{"formula": "α-cristobalite SiO2(101) with 4.9 single silanols per nm²", "case": "band of the C-H stretch of CH3 bonded to N (the lower in wavenumber of 2 such; 4 modes per cell) at the reacting site after the step O-SiMe3* + Sn(NMe2)4 → O-Sn(NMe2)3* + SiMe3(NMe2) (earlier: SiMe3(NMe2) binds at O-H and loses NMe2 as HNMe2), 1.6 nm² cell", "xc": "r²SCAN+rVV10", "remark": "not checked against measurements; the product may have lower forms", "I_IR per cell (E ⊥ surface) [km/mol]": 130}